Calculated properties

Compound	Space group	Method	Remark	Excess enthalpy over a mechanical mixture of Fm-3m YSb and Fm-3m YP [meV atom⁻¹]
Y3Sb2P	Immm, no. 71	PW91	doubtful: it includes the strain energy of another functional's geometry	48.05